FeIr3 [P63/mmc], on the lattice of WIr3 by HISS → calculated band-gap energy 0.0 eV
Pb₃SnZnTe₅ [R3m] by r2SCAN0 (remark: doubtful) → calculated band-gap energy 0.8 eV
LaSeO [Cmce] by HSE06 → calculated band-gap energy 1.4 eV
C₁₄H₁₄N₄S₆ [P1̄] by HSE06+D3(BJ) → calculated band-gap energy 1.3 eV